[r2SCAN meta-GGA] (103) ZrCoCu surface [#74]: specific surface energy = 1.98 J/m²
[r2SCAN meta-GGA] (310) Ba3GeO4 surface [#31] (remark: perhaps lowered by a distortion): specific surface energy = 0.41 J/m²
[r2SCAN meta-GGA] (101) marcasite iron disulphide surface, no spin: specific surface energy = 0.99 J/m²
[r2SCAN+rVV10] ZrHg [P4/mmm], (110) surface: specific surface energy = 1.57 J/m²
[r2SCAN meta-GGA] (011) K6Ti2O7 surface [#14]: specific surface energy = 0.43 J/m²
[r2SCAN meta-GGA] (110) LaAsO3 surface [#11]: specific surface energy = 0.59 J/m²
[r2SCAN meta-GGA] (101) inverse spinel dizinc stannate surface [#74]: specific surface energy = 1.18 J/m²
[r2SCAN+rVV10] (114) Gd3Pd4Si4 surface [#71]: specific surface energy = 1.47 J/m²
[r2SCAN meta-GGA] (010) Mg3ZnO4 surface [#8]: specific surface energy = 1.45 J/m²
[r2SCAN meta-GGA] (211) Ti4VSi3 surface [#140]: specific surface energy = 2.34 J/m²
[r2SCAN meta-GGA] Mg3TeO6 [R3], (0001) surface: specific surface energy = 1.05 J/m²
[r2SCAN meta-GGA] (111) ZrTa3N6 surface [#206]: specific surface energy = 1.33 J/m²
[r2SCAN meta-GGA] (10-1) Ag4TeSe5 surface [#1] (remark: perhaps lowered by a distortion): specific surface energy = 0.21 J/m²
[r2SCAN+rVV10] GaAl2N3 [Cm], (313) surface: specific surface energy = 2.53 J/m²
[r2SCAN+U] (001) Ca3Ni4Mn(SO4)8 surface [#12]: specific surface energy = 0.63 J/m²
[r2SCAN meta-GGA] (211) GaAlSb2 surface [#115]: specific surface energy = 0.69 J/m²
[r2SCAN meta-GGA] Mo4N3 [Imm2], (110) surface: specific surface energy = 2.55 J/m²
[DFT (PBEsol)] LiRh2Si2 [P4/mbm], (201) surface: specific surface energy = 1.61 J/m²
[DFT-LDA] (111) NaLaPb2 surface [#123]: specific surface energy = 0.71 J/m²
[r2SCAN meta-GGA] (100) V2Ga5 surface [#127]: specific surface energy = 1.47 J/m²
[r2SCAN meta-GGA] (101) copper monoxide surface [#131]: specific surface energy = 0.96 J/m²
[r2SCAN meta-GGA] hcp Hf [P63/mmc], (10-13) surface: specific surface energy = 2.12 J/m²
[r2SCAN meta-GGA] (103) BaNi2Ge2 surface [#139], no spin: specific surface energy = 0.75 J/m²
[r2SCAN meta-GGA] Sr3SiO5 [P4/ncc], (211) surface: specific surface energy = 1.20 J/m²